RuCo<sub>2</sub>Al in Fm-3m, No. 225 | r2SCAN meta-GGA | lowest optical-branch frequency at the BZ center (negative for an imaginary mode): 212.8 cm^-1
PdZn<sub>5</sub> in Amm2, No. 38 | MACE-MPA-0 (machine-learned potential) | lowest optical-branch frequency at the BZ center (negative for an imaginary mode): 70.29 cm^-1
Ta2NbSi2 in P4/mbm | PET-OMAD-S (machine-learned potential) | lowest optical-branch frequency at the BZ center (negative for an imaginary mode): 82.87 cm^-1
yttrium niobate in P2/c, No. 13 | MACE-MPA-0 (machine-learned potential) | lowest optical-branch frequency at the BZ center (negative for an imaginary mode): 128.4 cm^-1
MgLaPdSi<sub>2</sub> in I-4m2, No. 119 | PET-MAD-S 1.6 (machine-learned potential) | lowest optical-branch frequency at the BZ center (negative for an imaginary mode): 94.32 cm^-1
Ta<sub>2</sub>Nb<sub>5</sub>Co<sub>6</sub> in R-3m, No. 166 | MACE-MPA-0 (machine-learned potential) | lowest optical-branch frequency at the BZ center (negative for an imaginary mode): 69.39 cm^-1
Sc2Pt3Sn in P-3m1 | SevenNet-l3i5 (machine-learned potential) | lowest optical-branch frequency at the BZ center (negative for an imaginary mode): 17.65 cm^-1
Ti3Ni2 in P4/mmm | DFT (PBEsol) | lowest optical-branch frequency at the BZ center (negative for an imaginary mode): 60.96 cm^-1